CrCdAlF6 in P312 | TASK | magnetic moment: 0.33 μB per atom